DFT results

MgMnPF (P4/nmm) | HSE06 with independent particles, at long wavelengths | static birefringence Δn (HSE06, IPA): 0.388 | HSE06 independent-particle refractive index in the long-wavelength limit: 2.80
Cs3MnF7 (P4/mbm) | HSE06 with independent particles, at long wavelengths | static birefringence Δn (HSE06, IPA): 0.005 | HSE06 independent-particle refractive index in the long-wavelength limit: 1.54
GdSeF (P4/nmm) | HSE06 with independent particles, at long wavelengths | static birefringence Δn (HSE06, IPA): 0.214 | HSE06 independent-particle refractive index in the long-wavelength limit: 2.43
spinel cadmium chromite | HSE06 with independent particles, at long wavelengths | static birefringence Δn (HSE06, IPA): 0.000 | HSE06 independent-particle refractive index in the long-wavelength limit: 2.04
gadolinium disulfide (P21/c) | HSE06 with independent particles, at long wavelengths | static birefringence Δn (HSE06, IPA): 0.363 | HSE06 independent-particle refractive index in the long-wavelength limit: 2.78
Sr2TmTaO6 (Imm2) | HSE06 with independent particles, at long wavelengths | static birefringence Δn (HSE06, IPA): 0.002 | HSE06 independent-particle refractive index in the long-wavelength limit: 1.92
Zr2SnO6 (P-31m) | HSE06 with independent particles, at long wavelengths | static birefringence Δn (HSE06, IPA): 0.128 | HSE06 independent-particle refractive index in the long-wavelength limit: 2.02
ordered Sc0.25Ga0.75N (Cm) | HSE06 with independent particles, at long wavelengths | static birefringence Δn (HSE06, IPA): 0.021 | HSE06 independent-particle refractive index in the long-wavelength limit: 2.24
MgCoF6 (R-3) | HSE06 with independent particles, at long wavelengths | static birefringence Δn (HSE06, IPA): 0.004 | HSE06 independent-particle refractive index in the long-wavelength limit: 1.65
double perovskite Ba2MnMoO6 | HSE06 with independent particles, at long wavelengths | static birefringence Δn (HSE06, IPA): 0.000 | HSE06 independent-particle refractive index in the long-wavelength limit: 2.20
Ca3MgTe4 (Cmmm) | HSE06 with independent particles, at long wavelengths | static birefringence Δn (HSE06, IPA): 0.007 | HSE06 independent-particle refractive index in the long-wavelength limit: 2.49
Pb7SnTe8 (Fm-3m) | HSE06 with independent particles, at long wavelengths | static birefringence Δn (HSE06, IPA): 0.000 | HSE06 independent-particle refractive index in the long-wavelength limit: 4.65
CuCrF6 (R-3) | HSE06 with independent particles, at long wavelengths | static birefringence Δn (HSE06, IPA): 0.227 | HSE06 independent-particle refractive index in the long-wavelength limit: 2.33
Ca3SnSe4 (P4/mmm) | HSE06 with independent particles, at long wavelengths | static birefringence Δn (HSE06, IPA): 0.749 | HSE06 independent-particle refractive index in the long-wavelength limit: 3.06
AgIn2AsS2 (I-4m2) | HSE06 with independent particles, at long wavelengths | static birefringence Δn (HSE06, IPA): 0.014 | HSE06 independent-particle refractive index in the long-wavelength limit: 2.64
CsCuO (Cmcm) | HSE06 with independent particles, at long wavelengths | static birefringence Δn (HSE06, IPA): 0.207 | HSE06 independent-particle refractive index in the long-wavelength limit: 1.84